Benchmark for (NH4)2PdCl6 (Fm-3m)

Density: measured: 2.418 g/cm³ (I1_1 cubic); 2.42 g/cm³ (288 to 298 K) | calculated: r2SCAN+rVV10 2.59 g/cm³; HSE06+D3 2.58 g/cm³
Formation energy: measured: -244.2 kcal/mol, or -0.6229 eV/atom (formation enthalpy) | calculated: r2SCAN+rVV10 -0.719 eV/atom; HSE06+D3 -0.677 eV/atom